According to GGA-PBEsol, TaNbW3 in I4mm has a C33 of 440.2 GPa, a C44 of 97.82 GPa, a Drude ħω_p (rms average over x, y and z) of 7.213 eV, a ħω_p,ab of 7.561 eV, a c-axis unscreened plasma energy of 6.461 eV and a ρ × λ (directional average) of 8.220 10⁻¹⁶ Ω m². According to GGA-PBEsol, tetragonal Ti4ZrN4 in I4/m (-3% biaxial strain in the (001) plane) (remark: doubtful: the average over energy may be far from the value at the Fermi level itself, and can even change the other way) has a density of states within about 0.2 eV of the Fermi energy of 0.476 states/eV per atom. At the HSE06 hybrid DFT level, SrCo2GeP in I4mm shows a calculated band-gap energy of 0.00 eV. According to GGA-PBEsol, cubic Ir2CuTa in Fm-3m has a density of states within about 0.2 eV of the Fermi energy of 0.202 states/eV per atom, an average vF of 4.211 10⁵ m/s, a GH of 61.27 GPa, an E_VRH of 171.6 GPa, a C11 of 298.9 GPa and a C12 of 281.4 GPa. According to GGA-PBEsol, orthorhombic Al2NP in Pmn21 (at 12 GPa) has a calculated band-gap energy of 0.00 eV. At the DD-r2SCANH level, LiNbO3-type ZnSnO3 in R3c shows a calculated Eg^dir of 4.133 eV. In the lab, it shows a band gap of 3.4 eV. At the DFT-LDA level, orthorhombic Sr2IrRuFe2Ge4 in C222 shows a net magnetic moment μ of 0.16 μ_B/atom. According to r2SCAN meta-GGA, orthorhombic Hf2CuB2 in Cmmm has a ΔEf of -0.67 eV atom⁻¹. According to BEEF-vdW, hexagonal Ti4AlC2As in P-6m2 has a density of states within about 0.2 eV of the Fermi energy of 0.559 states/eV per atom. At the HSE06 hybrid DFT level, monoclinic LuAlO3 in P21/m shows a calculated Eg^dir of 5.509 eV. According to PET-OMat-S (machine-learned potential), rhombohedral ordered Al0.5Ga0.5N in R-3m has a wavenumber of the lowest-lying optical phonon at the Brillouin zone centre (negative if imaginary) of 182.4 cm^-1, an average κL at 300 K of 13.39 W/(m K), a κph(300 K) perpendicular to the c axis of 13.69 W/(m K), a κph ∥ c at 300 K of 12.80 W/(m K) and an average κL at 300 K (isotopically pure) of 13.46 W/(m K). At the rVV10 level, monoclinic Sb2O3 in P21/c (-2.4% biaxial strain in the (010) plane) shows an E(ε) − E(0) of 6.414 meV atom⁻¹ and a mean in-plane normal stress in the tension-positive convention of -2.533 GPa.